Simulation summary

B3LYP-D4/C-PCM with no outer waters run on water-solvated [CrO2(C3H3O4)(OH)] complex, tetrahedral, singlet, ligand bound by 1 carboxyl O, protonated at carboxyl O; ligand, in any protonation state: malonate finished: harmonic wavenumber of the highest-frequency mode = 3690 cm^-1